| crystal | symmetry | functional | incompressibility [GPa] |
|---|---|---|---|
| ordered In0.5Ga0.5Se | Pmn21, No. 31 | GGA-PBEsol | 35 |
| InZrN2 | P4/mmm, No. 123 | r²SCAN | 202 |
| Al6YLa | P-6m2, No. 187 | GGA-PBE | 67 |
| InScYN3 | I4mm, No. 107 | PET-OMAD-S (machine-learned potential) | 169 |
| ordered Cs0.5Rb0.5CdBr3 | Fm-3m, No. 225 | GGA-PBEsol | 30 |
| SnGeSi4 | P3m1 | GGA-PBE | 70 |
| TiMg2GeO6 | R3, No. 146 | GGA-PBE | 163 |
| Ti4Fe8Sn3C | Pm-3m | DFT-LDA | 233 |